Formula & Symmetry & Case & Method & Remark & Result \\
\hline
C6H6O7 & P212121 & at 1.5 GPa & r²SCAN+rVV10 & doubtful & electron effective mass 4.86 mₑ \\
Ge4Nb3Ti3 & Amm2, No. 38 & +1% (001) biaxial strain & DFT-r2SCAN & - & lattice constant a 3.544 Å; cell length b 9.707 Å; lattice parameter c 9.600 Å; calculated density 7.169 g/cm³; average nearest-neighbour interatomic distance 2.586 Å; minimum first-shell distance around Nb 2.631 Å \\
O8Pt3 & R-3, No. 148 & +2% (0001) biaxial strain & DFT-PBEsol & - & electronic density of states near the Fermi level (within about 0.4 eV) 0.672 states/eV per atom; strain energy 5.923 meV atom⁻¹; average of the two in-plane principal stresses (tension taken as positive) 4.557 GPa \\
Al2Ge4Mn6Sc & P-6m2, No. 187 & antiferromagnetic order between adjacent (0001) planes & DFT-PBEsol & - & electronic density of states near the Fermi level (within about 0.4 eV) 1.024 states/eV per atom; highest spin magnetic moment among all atomic sites 1.465 Bohr magnetons; E − E_FM (FM-initialized reference) 41.38 meV per Mn atom \\